Simulation summary

HSE06 on r2SCAN+rVV10 geometries predicts that a polar o-phase (Pca21) HfO2 (001) film with 2 layers of metal ions and vacuum on both sides (polar axis: c, positive face: 1 F⁻ added per cell, negative face: 1 × (O → F) per cell, cell area: 26 Å², face labels: by as-cut polarization) (remark: not checked against measurements; the film left that phase as it relaxed, and what it became depends on the search) has an excess energy normalised to surface area, averaged over both sides, taking the crystal and free HF and H2O at 0 K as zero of 0.817 J m-2, an E_rel w.r.t. bulk monoclinic P21/c, HF(g) and H2O(g) at 0 K of 740.8 meV per cation and an E_vac(P+ face) − E_vac(P− face) of 1.05 eV. HSE06 on r2SCAN+rVV10 geometries predicts that a polar o-phase (Pca21) ZrO2 (100) film with 2 layers of metal ions and vacuum on both sides (polarization axis c, lattice free to relax in plane, areas based on the as-cleaved geometry, adsorbate-free) (remark: not checked against measurements; the film left that phase as it relaxed, and what it became depends on the search) has a surface excess energy per unit area relative to the parent crystal, averaged over both sides of 0.635 J m-2, an excess energy over the monoclinic bulk crystal (space group P21/c) of 572.4 meV per cation and a magnitude of the vacuum-level offset between the two faces of 0.00 eV. PBEsol on r2SCAN+rVV10 geometries predicts that a free-standing (112) slab of tetragonal (P42/nmc) Hf0.5Zr0.5O2 with 4 cation layers (bare slab with cations ordered in alternating Hf and Zr planes, Miller indices for a 3.6 × 3.6 × 5.2 Å cell) (remark: not checked against measurements; the film left that phase as it relaxed, and what it became depends on the search) has a surface excess energy per unit area relative to the parent crystal, averaged over both sides of 1.331 J m-2, an excess energy over the monoclinic bulk crystal (space group P21/c) of 868.3 meV per cation and a magnitude of the vacuum-level offset between the two faces of 0.00 eV.